Calculated properties

Within DFT-r2SCAN, Ca2BN2F [Pnma] is found to have a volumetric mass density of 2.76 g/cm3, a decomposition energy ΔE_d (compound minus competing phases) of -20 meV per atom and an E_coh of 5.57 eV per atom. In the lab, Ca2BN2F (Pnma) shows a density of 2.745 g/cm³ (orthorhombic, from X-ray cell).
Within B3LYP, La16Bi16O47S [P1] is found to have a computed E_g of 4.49 eV.
Zr7Ta8CuC16 [P-1] was studied in DFT-r2SCAN, where its heat of formation equals -0.72 eV per atom.
the Zr6GaC4 (0001) surface [P63/mmc] (slab: large) was studied in BEEF-vdW, on RPBE's structures, where its H adsorption energy (BEEF-vdW) equals -1.26 eV.